Computed values

Task: estimate the rev-vdW-DF2 result for the reaction TaCp(CO)2* → TaCp(CO)* + CO* on N-terminated ε-TaN(10-11).
Answer: Ta-C distance in the transition state (breaking bond) 2.68 Å, magnitude of the transition state's imaginary frequency (rigid slab) 64 cm-1, net Bader charge on the adsorbate in the transition state -1.05 e and zero-point correction to the forward barrier -0.01 eV